When F on O's site in amorphous In-Zn oxide (In:Zn = 1:2) (mean over 4 sites with 1 In + 2 Zn around the defect's anion, Fermi level at the conduction band minimum, against ½F2 and ½O2) is calculated with HSE06 (remark: a learned potential made the glass; not checked against measurements; some sites trap no further electrons), the E^f (q = +1) is -1.52 eV. When W at the Hf site near the interface of a-HfO2 on ML WSe2 (5.9 Å into the amorphous HfO2 from interface 1, at a site bonded to 7 O, Fermi level at the VBM of monolayer WSe2, against bcc W and hcp Hf) is calculated with HSE06+D3(BJ) (remark: one site in one model; a hybrid's energy for a metal is a doubtful reference; not checked against measurements), the defect formation energy E_f for q = +2 is 5.92 eV, the defect formation energy E_f for q = +1 is 6.20 eV and the defect formation energy E_f for q = 0 is 6.79 eV. We ran rev-vdW-DF2 on CHCHCHCHCH on Rh(100) (remark: this method missed its lab check) and found that its ΔE_form (ref. CH4(g) and H2(g)) is 3.69 eV. When Ta adatom on Al-terminated Al3Ta(110) at an Al precoverage of 17.2 nm⁻² (simulation cell of 1.4 nm² in the surface plane) is calculated with r2SCAN+rVV10//rev-vdW-DF2 (remark: the same calculation in rev-vdW-DF2 missed its lab check on clean surfaces; the surface itself rearranges; an adsorbed state may be short-lived), the formation energy with solid elemental Ta as reference is 2.57 eV and the shift in adsorption energy vs. the clean surface (positive if weaker) is 0.16 eV. When H adatom on Si-terminated TaSi2(10-12) at an Si precoverage of 7.9 nm⁻² (simulation cell of 1.53 nm² in the surface plane) is calculated with RPBE//rev-vdW-DF2 (remark: the same calculation in rev-vdW-DF2 missed its lab check on clean surfaces), the reaction energy of formation from gaseous H2 is 0.02 eV and the shift in adsorption energy vs. the clean surface (positive if weaker) is 0.24 eV. We ran HSE06 on an interstitial H atom near the interface of an Al2O3 layer on Ge(001) (2.2 Å into the Ge from interface 2, the lower (001) face of Ge against Al2O3, bonded to 1 O at charge +1, bonded to 1 Ge at charge -1, Fermi level at the VBM of Ge, against H2 molecules) (remark: one site in one model; not checked against measurements) and found that its defect formation energy E_f for q = 0 is 1.24 eV and its defect formation energy E_f for q = -1 is 1.50 eV. We ran RPBE//rev-vdW-DF2 on Ni(ads) on NiSi2(111) (Si termination, CH3 precoverage 5.2 nm⁻²) (simulation cell of 1.15 nm² in the surface plane) (remark: the same calculation in rev-vdW-DF2 missed its lab check on clean surfaces) and found that its formation energy with solid elemental Ni as reference is -0.42 eV and its shift in adsorption energy vs. the clean surface (positive if weaker) is -0.02 eV. When interstitial H near the interface of nitrided SiO2 on Si0.75Ge0.25(110) strained to Si (5.1 Å into the amorphous SiO2 from interface 2, bonded to 1 O at charge +1, bonded to 1 Si at charge -1, Fermi level at the VBM of Si0.75Ge0.25, against H2 molecules) is calculated with r²SCAN (remark: one site in one model; its depth differs with its charge; not checked against measurements), the defect formation energy E_f for q = +1 is 1.15 eV and the defect formation energy E_f for q = -1 is 1.52 eV. When PtO(MeCp) adsorbed on Pt(111) is calculated with RPBE//rev-vdW-DF2 (remark: the same calculation in rev-vdW-DF2 missed its lab check; an adsorbate's ring lies on the surface, and has nearly left its metal), the energy of formation from Pt(s), CH4(g), H2O(g) and H2(g) is 9.40 eV. We ran HISS on interstitial O near the interface of amorphous Al2O3 on amorphous InGaZnO4 (4.4 Å into the amorphous InGaZnO4 from interface 1, bonded to 2 O at charge +2, bonded to 2 Ga + 1 Zn at charge -2, Fermi level at the VBM of amorphous InGaZnO4, against O2 molecules) (remark: one site in one model; its depth differs with its charge; not checked against measurements) and found that its defect formation energy E_f for q = +1 is -0.70 eV. When O_i near the a-ZrO2/a-Al2O3 interface (2.6 Å into amorphous Al2O3 from interface 2, bonded to 2 Al + 1 O at charge +2 and to 3 Al at charge -2, E_F at the VBM of amorphous ZrO2, relative to O2 molecules) is calculated with HSE06 (remark: one site in one model; not checked against measurements), the defect formation energy E_f for q = +2 is -1.17 eV, the defect formation energy E_f for q = +1 is 0.34 eV and the defect formation energy E_f for q = 0 is 1.18 eV. When COOH on the (110) surface of molybdenum precovered with 4.5 N(CH3)2 species per nm² (simulation cell of 1.12 nm² in the surface plane) is calculated with rev-vdW-DF2 (remark: this method missed its lab check on clean surfaces; the layer rearranges into a higher form than its reference, and a lower one may exist), the E_form (ref. H2O(g), CH4(g), H2(g)) is 1.01 eV and the shift in adsorption energy vs. the clean surface (positive if weaker) is 0.45 eV. When CCCHC(CF)O adsorbed on Al/Cu-terminated θ-CuAl2(101) is calculated with rev-vdW-DF2 (remark: this method missed its lab check), the ΔE_form (ref. CH4(g), H2O(g), HF(g), H2(g)) is 8.00 eV. When cyclo[C(CH3)(SiCl)CHCHCHCH] adsorbed on Si-terminated HfSi(210) (axes b < c < a) is calculated with r2SCAN+rVV10//rev-vdW-DF2 (remark: the same calculation in rev-vdW-DF2 missed its lab check; some starts fell apart, so it may be short-lived), the ΔE_form (ref. CH4(g), SiH4(g), HCl(g), H2(g)) is 4.71 eV. We ran r²SCAN on a vacant O site near the interface of SiO2 on both polar faces of Al0.25Ga0.75N (1.4 Å inside the a-SiO2 layer, measured from interface 2 with the N-face (000-1) of Al0.25Ga0.75N, site bonded to 2 Si atoms, with the Fermi level at the Al0.25Ga0.75N VBM and the O2 molecule as the chemical-potential reference) (remark: one site in one model; not converged with the cell's size; not checked against measurements) and found that its defect formation energy E_f for q = +2 is 2.23 eV. When a Si vacancy near the interface of HfO2/SiO2 on (001)-oriented Si (4.4 Å into the Si from interface 1, upper (001) face of Si against SiO2, site bonded to 4 Si, E_F at the Si VBM, vs. Si) is calculated with r²SCAN (remark: one site in one model; the defect moves or rebonds away from this site; not checked against measurements), the defect formation energy E_f for q = -2 is 5.04 eV. We ran HISS on substitutional Cl at the O site in amorphous InGaZnO4 (O site, bond lengths before defect formation: 1.86 Å to Ga, 1.97 Å to Zn, 2.21 Å to In, ε_F at CBM, vs. ½Cl2 and ½O2) (remark: a learned potential made the glass; not checked against measurements; one site in one model; includes a lasting rearrangement of the glass) and found that its E^f (q = +1) is 2.16 eV. When an O vacancy in amorphous In2O3 (in cells of 150 atoms) (mean over 9 sites with 3 In around the O site, Fermi level at the conduction band minimum, against ½O2) is calculated with HSE06 (remark: a learned potential made the glass; not checked against measurements; some of its traps are shallow in r2SCAN, and may ionise in a larger cell), the E^f (q = 0) is 2.96 eV. We ran optB88-vdW//rev-vdW-DF2 on AlHCl on Al-terminated NiAl(100) (remark: the same calculation in rev-vdW-DF2 missed its lab check) and found that its ΔE_f vs. Al(s) and HCl(g) is -2.65 eV. We ran HISS on an interface-adjacent O interstitial in the Al2O3/Al0.25Ga0.75N(0001) heterostructure (0.5 Å into the Al0.25Ga0.75N from interface 1, the Ga face, (0001), of Al0.25Ga0.75N against Al2O3, bonded to 1 Al + 3 Ga at charge +2, bonded to 1 Al + 2 Ga at charge -2, Fermi level at the VBM of Al0.25Ga0.75N, against O2 molecules) (remark: one site in one model; not checked against measurements) and found that its defect formation energy E_f for q = 0 is 0.46 eV. We ran r²SCAN on C_i near the nitrided SiO2/4H-SiC(11-20) interface (2.3 Å into the 4H-SiC from interface 2, bonded to 1 C + 1 N + 1 Si at charge +2, bonded to 4 Si at charge -1, Fermi level at the VBM of 4H-SiC, against graphite) (remark: one site in one model; the defect moves or rebonds away from this site; its depth differs with its charge; not checked against measurements) and found that its defect formation energy E_f for q = -1 is 6.82 eV. When H_i near the a-HfO2/a-SiO2 interface (0.8 Å inside a-HfO2 from interface 1, coordinated by 1 O (q = +1) or 2 Hf (q = -1), E_F = E_V of a-HfO2, H2 molecule reference) is calculated with HSE06 (remark: one site in one model; the H stays a proton, with its electrons on the stack's own atoms; not checked against measurements), the defect formation energy E_f for q = 0 is 1.89 eV. When CCHCHCHCHC on Ir(100) is calculated with rev-vdW-DF2 (remark: this method missed its lab check), the ΔE_form (ref. CH4(g) and H2(g)) is 5.20 eV. When Ru(cyclo[C(CH2CH2)CHCHCHCH])* on Al/Ru-terminated RuAl(110) is calculated with optB88-vdW//rev-vdW-DF2 (remark: the same calculation in rev-vdW-DF2 missed its lab check), the formation energy with Ru(s), CH4(g) and H2(g) as reference states is 6.58 eV.